First-principles data

gaseous BeI2, name: beryllium diiodide
functional: ωB97X-D3(BJ)
Be(center)–I(ligand) distance: 2.156 Å
I–Be–I valence angle: 180 °

gaseous BeI, name: beryllium monoiodide
functional: ωB97X-D3(BJ)
Be–I distance: 2.184 Å